Calculated properties

An O atom (bonded to 3 In; 3.29 Å from the defect) at an O vacancy (charge 0; the missing O was bonded to 1 In and 3 Ga; nearest metals Ga at 1.8 Å, Ga at 2.3 Å, Ga at 2.3 Å, In at 2.4 Å and Ga at 3.6 Å) in amorphous InGaZnO4 was studied in HSE06 on r2SCAN geometries (remark: such values missed their lab check; a learned potential made the glass; it may ionize in a larger cell), where its C_Q (e²qQ/h) of ¹⁷O equals 4.48 MHz.